harmonic transition-state theory on RPBE//rev-vdW-DF2 gives the reaction Ru(tmm)(CO)3* → Ru(tmm)(CO)2* + CO* on Ru(10-11) (tmm: trimethylenemethane) (remark: the saddle is mainly another motion than the bond's breaking) a log10 of the forward rate constant in s⁻¹ at 200 °C of 11.9, a log10 of the forward rate constant in s⁻¹ at 300 °C of 12.1, a log10 of the forward rate constant in s⁻¹ at 400 °C of 12.2, a log10(k_rev/s⁻¹) at 300 °C, per site at unit coverages of 4.7 and a log10 of the reaction probability per gas-surface collision at 300 °C of 0.0.
HSE06 on r2SCAN+rVV10 geometries predicts that an isolated slab with 3 metal-atom layers built from bulk ferroelectric Pca21 ZrO2 in the (010) orientation (polar axis c, bare) (remark: this method missed its lab check; it may have no barrier to the lower form; only metastable; the k-mesh can miss a band edge) has an ionization energy from the bulk VBM at the surface with the higher vacuum level of 8.58 eV and an ionisation energy I from bulk Ev at the face with lower E_vac of 8.23 eV.
DD-PBE0 gives one F atom replacing one O atom in a-InGaZnO4 cooled at a rate of 270 K ps⁻¹ (mean over sites, Fermi level at the conduction band minimum, against ½F2 and ½O2) (remark: a learned potential made the glass; not checked against measurements) a charged-state formation energy (q = +1) of -0.32 eV.
r2SCAN molecular dynamics gives the recoil ejection of GeH from the surface of Si0.5Ge0.5(100), with OH on each dimer's Si and H on its Ge, on alternate sides of the row (kick along the outward normal to the group GeH as a whole, which has 1 Ge-Ge and 2 Ge-Si bonds to the surface and whose Ge lies 2.12 Å below the highest atom, 1.22 nm² cell at 0 K) (remark: not checked against measurements) a threshold recoil energy (at which the Ge leaves as Ge) of 7.95 eV.
HSE06 on r2SCAN+rVV10 geometries predicts that a van der Waals stack of two oppositely oriented ZrSe2 monolayers in the AbC AcB arrangement (sites lettered from the bottom, anions in capitals) (remark: not checked against measurements) has a calculated bandgap energy of 1.1 eV.
B2GP-PLYP-D3(BJ)//ωB97X-D3(BJ) predicts that the gas-phase dissociative electron attachment e⁻ + AlMe2(NHtBu) → AlMe2⁻ + NHtBu (remark: not checked against measurements) has an Eth (thermochemical, 0 K) of 3.57 eV.
optB88-vdW//rev-vdW-DF2 predicts that H2O on O-precovered Mo(110) (15.2 O/nm²) (1.12 nm² cell) (remark: the same calculation in rev-vdW-DF2 missed its lab check on clean surfaces; the surface itself rearranges) has an adsorption energy (negative values indicate binding) of -0.94 eV and a change in E_ads with respect to the pristine surface (positive = less strongly bound) of -0.25 eV.
r2SCAN predicts that an In atom (bonded to 5 O; 3.78 Å from the defect) at interstitial H (charge +1; as a hydroxyl; nearest metals Zn at 2.3 Å, Zn at 2.5 Å, In at 2.5 Å, In at 2.7 Å and In at 2.9 Å) in In-Ga-Zn oxide (amorphous, 5:1:6 metal atomic ratio) (remark: such values missed their lab check, which had only other elements; a learned potential made the glass) has a ¹¹⁵In quadrupolar coupling constant C_Q of -216 MHz and an electric field gradient asymmetry parameter of 0.12.
HSE06-D3(BJ)//r2SCAN+rVV10 predicts that the reaction PCl3 → PCl2* + Cl* on Ge(100)-(2×1) with H-Ge-Ge-H surface dimers (one H per dimer atom) (1.28 nm² cell) (remark: r2SCAN+rVV10 missed its lab check on barriers; a lower path may exist; a structure isn't fully relaxed; other bonds change too; the saddle may be that of another motion) has an activation barrier from the adsorbed state of 2.37 eV and an apparent barrier (transition state vs. separated reactants) of 1.90 eV.
ωB97M-V//ωB97X-D3(BJ) gives gaseous InCl2(PMe3) (name: dichloro(trimethylphosphine)indium) (remark: not checked against measurements) an adiabatic electron affinity Eea of 2.56 eV.
r2SCAN gives SiC (F-43m, #216) (in shear on (111) along [-1-12], other stresses relaxed) an effective elastic constant of the slowest sound wave at shear strain γ = 28% of -0.9 GPa.
CCSD(T)//ωB97X-D3(BJ) predicts that the PbO + Cl⁺ + 2e⁻ channel in the electron ionization of gas-phase PbOCl (remark: not checked against measurements) has an Eth (thermochemical, 0 K) of 14.54 eV.
LAK on r2SCAN geometries gives an In atom (neighbours O at 2.06, 2.12, 2.15, 2.20 and 2.23 Å; nearest metal Ga at 2.99 Å; 4.3 Å from the defect) at an O vacancy (charge +1; the missing O was bonded to 2 In, 1 Ga and 1 Zn; nearest metals Zn at 2.1 Å, In at 2.2 Å, In at 2.3 Å, Ga at 2.5 Å and In at 3.3 Å) in amorphous In-Ga-Zn oxide (In:Ga:Zn = 1:2:1) (remark: a learned potential made the glass; this form is never the stable one in HSE06) a site-projected s spin magnetisation (PAW sphere) of 0.005 electrons, a np↑ − np↓ within the atomic PAW sphere of 0.001 electrons and a d component of the site-projected spin magnetisation (PAW sphere) of 0.000 electrons.
HSE06 ΔSCF on r2SCAN geometries predicts that N_{i} in wurtzite AlN (charge +3, atom: Al with 5 N at 1.84 to 2.32 Å and 3 Al at 2.59 to 2.60 Å, 2.3 Å from the defect) (remark: such values missed their lab check, which had only other elements) has an Al 2p core-level binding energy shift from the defect-free crystal of 1.80 eV.
LAK on r2SCAN geometries predicts that the metal with the most spin at an O vacancy (charge +1) in amorphous oxide of In and Ga in the atomic ratio 2:1 (remark: not checked against measurements; a learned potential made the glass; the isotropic part lacks core polarization; such forms are almost never the stable ones; most sites may ionize in a larger cell; some sites aren't minima in HSE06) has an isotropic ¹¹⁵In hyperfine coupling (mean over 9 sites where that is In) of 2507 MHz, a ¹¹⁵In isotropic hyperfine constant A_iso (lowest of the 9 sites at which that atom is In) of 1427 MHz, a ¹¹⁵In isotropic hyperfine constant A_iso (highest of the 9 sites at which that atom is In) of 4243 MHz and a scatter (1σ) of the isotropic ¹¹⁵In hyperfine coupling (over 9 sites where that is In) of 982 MHz.
RPBE//rev-vdW-DF2 predicts that the (211) surface of Al3Ti (I4/mmm) (outer planes as cut: Al/Al/Ti/Al at depths of 0.0/0.4/0.8/1.3 Å, axes: 3.8 × 3.8 × 8.6 Å) (remark: not checked against measurements; the surface reconstructs far from this termination) has a specific surface energy (at mid-range chemical potentials) of 1.7 J m⁻².